crystal	case	method	remark	result
AlMeCl2 adsorbed on bare NiSi(010), in the setting Pnma, whose b is the shortest axis	coverage 0.89 per nm², intact	rev-vdW-DF2	may include a relaxation of the slab itself; the thin slab distorts; the surface is metastable, as it has a lower form; at best metastable, as a reacted form is lower in r2SCAN+rVV10	d_min(Cl_ads-Ni_surf) 2.40 Å
SiCl3F adsorbed on Ni-terminated δ-Ni2Si(100) (axes b < a < c)	-	rev-vdW-DF2	-	d_min(Cl–Ni), adsorbate Cl to surface Ni 2.35 Å; F-Si bond length of the adsorbed species 1.59 Å; r_max(Si–Cl), adsorbate-internal bonds 2.06 Å